Calculated properties

## tetragonal magnesium cadmium zinc oxide (MgCdZn$_{2}$O$_{4}$) in I$\bar{4}$2m
r2SCAN results
low-frequency dielectric constant: 8.6

## MoO2F2 in Cmcm
r2SCAN and r2SCAN+rVV10 results
low-frequency dielectric constant: 6.3

## tetragonal scandium zirconium oxide (Sc$_{2}$Zr$_{8}$O$_{19}$) in P$\bar{4}$m2
r2SCAN results
low-frequency dielectric constant: 46.1

## CsDyZnTe3 in Cmcm
r2SCAN and r2SCAN+rVV10 results
low-frequency dielectric constant: 11.5

## MgAl2O4 in Cmcm
r2SCAN results
low-frequency dielectric constant: 14.1
lab value: MgAl2O4 (spinel, Fd-3m): static permittivity 8.4

## orthorhombic cesium platinum sulfide (Cs$_{2}$Pt$_{3}$S$_{4}$) in Fmmm
r2SCAN and r2SCAN+rVV10 results
low-frequency dielectric constant: 8.4

## monoclinic LiScP$_{2}$O$_{7}$ in P2$_{1}$
r2SCAN results
low-frequency dielectric constant: 6.9

## monoclinic CsC$_{2}$AsH$_{6}$Se$_{2}$ in C2/c
r2SCAN results
low-frequency dielectric constant: 4.8

## AgMgGaTe3 in Cm
r2SCAN and r2SCAN+rVV10 results
low-frequency dielectric constant: 10.2

## rhombohedral rhodium sulfide (Rh$_{2}$S$_{3}$) in R$\bar{3}$c
r2SCAN results
low-frequency dielectric constant: 21.1

## Lu15YO24 in C2
r2SCAN results
low-frequency dielectric constant: 12.6

## CsNiCl3 in P63/mmc
r2SCAN+U+rVV10 and HSE06 results
low-frequency dielectric constant: 6.1

## rhombohedral strontium bismuth oxide (SrBi$_{2}$O$_{4}$) in R$\bar{3}$m
r2SCAN and r2SCAN+rVV10 results
low-frequency dielectric constant: 10.4

## triclinic C$_{16}$H$_{8}$Cl$_{2}$N$_{6}$NiO$_{4}$ in P$\bar{1}$
r2SCAN+rVV10 and HSE06 results
low-frequency dielectric constant: 4.3

## AgTeO3 in P21/m
r2SCAN results
low-frequency dielectric constant: 24.8

## rhombohedral La$_{2}$OSeF$_{2}$ in R$\bar{3}$m
r2SCAN results
low-frequency dielectric constant: 15.7

## triclinic iron oxide (Fe$_{9}$O$_{10}$) in P$\bar{1}$
r2SCAN+U and HSE06 results
low-frequency dielectric constant: 17.4

## rhombohedral Ca$_{2}$NCl in R$\bar{3}$m
r2SCAN results
low-frequency dielectric constant: 12.3

## cubic Ca$_{3}$AsN in Pm$\bar{3}$m
r2SCAN results
low-frequency dielectric constant: 31.5

## hexagonal Li$_{8}$GeO$_{6}$ in P6$_{3}$cm
r2SCAN results
low-frequency dielectric constant: 7.2

## monoclinic barium ruthenium oxide (Ba$_{2}$Ru$_{3}$O$_{8}$) in C2/m
r2SCAN and HSE06 results
low-frequency dielectric constant: 13.4

## tetragonal zinc beryllium sulfide (Zn$_{3}$BeS$_{4}$) in I$\bar{4}$2m
r2SCAN results
low-frequency dielectric constant: 8.3

## orthorhombic Ba$_{3}$GaS$_{4}$Cl in Pnma
r2SCAN and r2SCAN+rVV10 results
low-frequency dielectric constant: 12.7

## Ag2HgSiS4 in Pmn21
r2SCAN results
low-frequency dielectric constant: 13.1